Computed values

Calculations on Ga substituting for Al (next to 12 Al) in Cu2Al5 [R-3m] (1 in 35) with DFT-r2SCAN yield a ΔE_sub of 0.2 eV.